Computed values

Task: estimate the r2SCAN result for NaOCN (space group No. 62).
Answer: theoretical band gap E_g 5.17 eV

Q: What does DD-RSH-CAM with spin-orbit coupling give for Ag4SeS (space group Amm2)?
A: The theoretical band gap E_g is 1.87 eV.

Q: What does HSE06 give for antiperovskite Li3OBr (space group Pm-3m)?
A: The theoretical band gap E_g is 5.89 eV.

Q: What does r2SCAN give for La2LuTl (space group No. 123)?
A: The theoretical band gap E_g is 0.00 eV.

Q: What does r2SCAN give for Ti3Mo2Si3C (space group C2221)?
A: The theoretical band gap E_g is 0.00 eV.

Task: estimate the HSE06 result for hexagonal Li3Sb.
Answer: theoretical band gap E_g 0.93 eV
Measurements on Li3Sb (P63/mmc) find a band gap of 1.0 eV (hexagonal, n-type photocathode).

Q: What does r2SCAN+rVV10 give for CsNaI2F4 (space group C2/c)?
A: The theoretical band gap E_g is 2.41 eV.

Q: What does r2SCAN give for Ba5Cu42P10 (space group No. 25)?
A: The theoretical band gap E_g is 0.00 eV.

Task: estimate the HSE06 result for CsMnBi (space group P4/nmm).
Answer: theoretical band gap E_g 1.27 eV

Q: What does HSE06 give for Zn4AsTe2Br (space group I-4)?
A: The theoretical band gap E_g is 2.23 eV.

Task: estimate the HSE06 result for SrCaAg2I6 (space group No. 148).
Answer: theoretical band gap E_g 4.14 eV

Q: What does HSE06 give for Sb2As2Se5I2 (space group No. 5)?
A: The theoretical band gap E_g is 1.65 eV.